{"compound": "orthorhombic EuMgH4", "space_group": "Cmc21", "method": "r²SCAN", "remark": "without LO-TO splitting", "highest-frequency Γ mode without LO–TO splitting [cm-1]": 1420}